Computed values

At the one-shot HSE06 on r²SCAN+rVV10 orbitals and geometries level, an unsupported 6-cation-layer ZrO$_2$ (010) slab cleaved from the monoclinic P21/c phase (with 2 H2O taken up on each face per 27 Å² cell) (remark: this method missed its lab check; sensitive to the arrangement of H; the k-mesh can miss a band edge) shows an ionization energy from the bulk VBM at the surface with the higher vacuum level of 6.79 eV and an ionisation energy from the bulk band edge (face with the lower vacuum level) of 6.25 eV.

According to HSE06 on r²SCAN+rVV10 geometries, a free-standing (001) slab of nonpolar orthorhombic (Pbcn) HfO$_2$ with 2 cation layers (indexed on a 4.9 × 5.7 × 5.2 Å cell, bare) (remark: not checked against measurements; the film left that phase as it relaxed, and what it became depends on the search; the k-mesh can miss a band edge) has an ionization energy averaged over both surfaces of 7.79 eV, an average electron affinity (EA) of the top and bottom surfaces of 2.11 eV and a calculated band gap (counting any surface states) of 5.68 eV.

At the HSE06 on r²SCAN+rVV10 geometries level, a free-standing (-111) film of 2 cation layers cut from monoclinic (P21/c) Hf0.5Zr0.5O2 (Hf and Zr in alternate planes, with 4 H2O taken up on each face per 44 Å² cell) (remark: this method missed its lab check; some molecules are loosely bound and turn easily; sensitive to the arrangement of H; the k-mesh can miss a band edge) shows a mean bulk-based ionization potential (IP) of the top and bottom surfaces of 6.15 eV.